Simulation summary

optB88-vdW//r2SCAN+rVV10 run on a-HfO2 slab with 6.7 surface OH per nm², reaction [C4H10O3Si]H* + HfCl4 → [C4H10O3Si]HfCl3* + HCl at a full inhibitor layer of butyltrihydroxysilane (bound by Si(nBu)(OH)3 + OH* → SiC4H11O3* + H2O; 4.2 per nm²), less one molecule per cell,, A = 1.19 nm² per cell (remark: not checked against measurements; one patch of a glass that a learned potential made; the reference layer relaxed to a lower form) finished: reaction energy between isolated reactants and isolated products = -0.29 eV
HSE06-D3(BJ)//r2SCAN+rVV10 run on amorphous SiO2 with 4.1 OH per nm², carrying the product of O-H* + CoCp2 → O-Co(C5H5)* + CpH, reaction Co(C5H5)* + H2 → CoH* + CpH, 1.45 nm² cell (remark: not checked against measurements; one patch of a glass that a learned potential made; the precursor's own reaction is doubtful; the slab has a lower form) finished: energy of the adsorbed products relative to the separated reactants = 0.61 eV, reaction energy between isolated reactants and isolated products = 1.88 eV, desorption energy of the gaseous by-product = 1.27 eV
optB88-vdW//r2SCAN+rVV10 run on bare (100) face of TiN, reaction AlHMe2 → C2H6Al* + H* (by C-H scission, on the surface's metal atoms; AlHMe2 = hydridodimethylaluminium) at a full inhibitor layer of butanethiol (bound by BuSH → C4H9S* + ½ H2; 5.6 per nm²), A = 1.78 nm² per cell (remark: not checked against measurements; other bonds change too; the inhibitors move aside, over an unknown barrier; the reference layer relaxed to a lower form) finished: energy of the adsorbed products relative to the separated reactants = 1.03 eV
r2SCAN+rVV10 run on bare Ru(0001), reaction [C6H5S]* + HfCp(NMe2)3 → NMe2* + [C6H5S]Hf(C5H5)(NMe2)2* (HfCp(NMe2)3 = (cyclopentadienyl)tris(dimethylamido)hafnium) at a full inhibitor layer of benzenethiol (bound by PhSH → C6H5S* + ½ H2; 1.9 per nm²), 1.57 nm² cell (remark: an unconfirmed saddle) finished: Hf–S distance between the reacting atoms in the transition state = 2.71 Å, Hf–N distance between the reacting atoms in the transition state = 2.63 Å, N–Ru distance between the reacting atoms in the transition state = 2.62 Å
r2SCAN+rVV10 run on clean (110) surface of tungsten, reaction Hf(NMe2)4 → C8H23HfN4* + H* (by C-H scission; Hf(NMe2)4 = tetrakis(dimethylamido)hafnium) at a full inhibitor layer of phenol (bound by phenol → C6H5O* + ½ H2; 2.7 per nm²), less one molecule per cell,, A = 1.48 nm² per cell (remark: an unconfirmed saddle) finished: qB(reacting W, TS) from Bader charge analysis = 0.10 e, qB(reacting C, TS) from Bader charge analysis = 0.54 e, qB(reacting H, TS) from Bader charge analysis = -0.36 e